Simulation summary

crystal  system  theory  remark  result
Ru(0001)/RhAl(110) junction between hcp Ru and CsCl-type RhAl  bottom-to-top order, commensurate at 15:8 surface unit cells, ≤1.9% strain, close-packed directions aligned  LAK + Landauer transport  the same calculation in r2SCAN missed its lab check on sharp joins of pure metals; an idealized interface  RA 3.24 fΩ m²; average probability that an electron coming from the lower Ru is reflected 87.4 %; mean electron reflection probability, upper RhAl side 49.0 %; area-normalised Landauer conductance, G/A 0.2103 ×10¹⁵ S/m²
the fcc Au(111) / hcp Ru(0001) junction  listed from the bottom up, matched at 13:16 surface cells, strained by up to 1.4%, each crystal's close-packed rows turned from the last one's by 14°  PBEsol + Landauer transport  the same calculation in r2SCAN missed its lab check; an idealized interface  RA 1.36 fΩ m²; average probability that an electron coming from the lower Au is reflected 47.6 %; R̄ (incident from top Ru) 73.8 %; area-normalised Landauer conductance, G/A 0.4455 ×10¹⁵ S/m²
TiN(111)/Cu(111) contact (N-terminated rock-salt TiN, fcc Cu)  lower crystal first, 9:13 ratio of surface cells, max. strain 0.8%, 14° between close-packed directions of adjacent crystals  PBEsol + Landauer transport  the same calculation in r2SCAN missed its lab check on sharp joins of pure metals; an idealized interface  RA 1.53 fΩ m²; average electron reflection probability R from the lower TiN side 67.9 %; R̄ (incident from top Cu) 61.9 %; area-normalised Landauer conductance, G/A 0.4241 ×10¹⁵ S/m²
O-decorated bcc Mo(110)/fcc Cu(111) interface (15.5 O atoms per nm²)  lower crystal first, 11:14 ratio of surface cells, max. strain 1.7%, 4° between close-packed directions of adjacent crystals  r2SCAN + Landauer transport  this method missed its lab check on sharp joins of pure metals; an idealized interface  RA 7.21 fΩ m²; average probability that an electron coming from the lower Mo is reflected 89.3 %; R̄ (incident from top Cu) 88.9 %; area-normalised Landauer conductance, G/A 0.1236 ×10¹⁵ S/m²